First-principles data

| Formula | System | Method | Result |
|---|---|---|---|
| intermediate in the aqueous cleavage of the Hf-O bond of Hf(OH)3-OAl(OH)2(H2O) (a cluster model of doped or mixed HfO2) by HF with H3O⁺ | 3 further explicit waters, etchant at 1 mol/L, its parts already together, a path on which the metal first binds the new group; at this point: with the bond whole and a new group other than water on the metal | ωB97M-V/SMD//B3LYP-D4 | Hf-O Wiberg bond order (bond to the leaving group) 0.42; intrinsic atomic orbital charge on the central Hf 1.83 e; intrinsic atomic orbital charge on the leaving O -0.85 e; Hf-F Wiberg bond order (new bond) 0.70 |
| intermediate in the aqueous cleavage of the Hf-O bond of Hf(OH)3-OY(OH)2(H2O) (a cluster model of doped or mixed HfO2) by F⁻ | 3 further explicit waters, etchant at 1 mol/L, a path on which the metal first binds the new group; at this point: with the bond whole and a new group other than water on the metal | ωB97M-V/SMD//B3LYP-D4 | Hf-O Wiberg bond order (bond to the leaving group) 0.47; intrinsic atomic orbital charge on the central Hf 1.71 e; intrinsic atomic orbital charge on the leaving O -0.84 e; Hf-F Wiberg bond order (new bond) 0.59 |
| fourth transition state in the aqueous cleavage of the Hf-O bond of Hf(OH)3-OZr(OH)3 (a cluster model of doped or mixed HfO2) by H2O2 (keeping its O-O bond) | 3 further explicit waters, etchant at 1 mol/L, a path on which the metal first binds the new group; at this point: 2 H transfers | ωB97M-V/SMD//B3LYP-D4 | Hf-O Wiberg bond order (bond to the leaving group) 0.27; intrinsic atomic orbital charge on the central Hf 1.67 e; intrinsic atomic orbital charge on the leaving O -0.76 e |
| intermediate in the aqueous cleavage of the Hf-O bond of Hf(OH)3-OZr(OH)3 (a cluster model of doped or mixed HfO2) by HCl | 3 further explicit waters, etchant at 1 mol/L, its parts already together, a path on which the metal first binds the new group; at this point: with the bond whole and a new group other than water on the metal | ωB97M-V/SMD//B3LYP-D4 | Hf-O Wiberg bond order (bond to the leaving group) 0.45; intrinsic atomic orbital charge on the central Hf 1.62 e; intrinsic atomic orbital charge on the leaving O -0.82 e; Hf-Cl Wiberg bond order (new bond) 0.60 |
| the first transition state in the aqueous cleavage of the Hf-O bond of Hf(OH)3-OTi(OH)3 (a cluster model of doped or mixed HfO2) by HCl | 3 further explicit waters, etchant at 1 mol/L, its parts already together, a path on which the metal first binds the new group; at this point: Hf-Cl forms | ωB97M-V/SMD//B3LYP-D4 | Hf-O Wiberg bond order (bond to the leaving group) 0.72; intrinsic atomic orbital charge on the central Hf 1.73 e; intrinsic atomic orbital charge on the leaving O -0.76 e; Hf-Cl Wiberg bond order (forming bond) 0.18 |
| second transition state in the aqueous cleavage of the Hf-O bond of Hf(OH)3-OTi(OH)3 (a cluster model of doped or mixed HfO2) by HF2⁻ | 3 further explicit waters, etchant at 1 mol/L, a path on which the metal first binds the new group; at this point: Hf-F forms | ωB97M-V/SMD//B3LYP-D4 | Hf-O Wiberg bond order (bond to the leaving group) 0.69; intrinsic atomic orbital charge on the central Hf 1.80 e; intrinsic atomic orbital charge on the leaving O -0.77 e; Hf-F Wiberg bond order (forming bond) 0.07 |
| the second transition state in the aqueous cleavage of the Hf-O bond of HfF3-OSi(OH)3 (a cluster model of a silicate of Hf) by HF2⁻ | 3 further explicit waters, etchant at 1 mol/L, a path on which the metal first binds the new group; at this point: H transfer | ωB97M-V/SMD//B3LYP-D4 | Hf-O Wiberg bond order (bond to the leaving group) 0.43; intrinsic atomic orbital charge on the central Hf 1.88 e; intrinsic atomic orbital charge on the leaving O -0.92 e |
| aqueous species Hf(OH)3–OAl(OH)2(H2O) | reactant, before attack at the bond written as a dash | ωB97M-V/SMD//B3LYP-D4 | Hf-O Wiberg bond order (bond to the leaving group) 1; intrinsic atomic orbital charge on the central Hf 1.89 e; intrinsic atomic orbital charge on the leaving O -0.97 e; HOMO energy -10.752 eV; LUMO energy (may be a diffuse state) 0.445 eV |